Computed values

Crystal & Symmetry & System & Method & Remark & Slope of the formation energy with tensile biaxial strain in the (001) plane (charge -1, Fermi level at the valence band top) [meV/%] & Slope of the formation energy with tensile strain under uniaxial stress along [100] (charge -1, Fermi level at the valence band top, minimum over orientations) [meV/%] & Slope of the formation energy with tensile strain under uniaxial stress along [100] (charge -1, Fermi level at the valence band top, maximum over orientations) [meV/%] \\
\hline
α-quartz SiO2 & P3221 & Cu on Si's site, in its lowest form at each charge & r2SCAN & the supercell may bias an open shell's anisotropy; not checked against measurements & -52 & -30 & -4 \\